formula  case  functional  remark  reaction energy from the separated reactants to the adsorbed products [eV]
dried amorphous SiO2, with strained, exposed Si and 1.4 free OH per nm²  reaction SiH3Me → SiCH5* + H* (SiH3Me = methylsilane), 1.45 nm² cell  rev-vdW-DF2//r2SCAN+rVV10  not checked against measurements; one patch of a glass that a learned potential made; the slab has a lower form  -1.42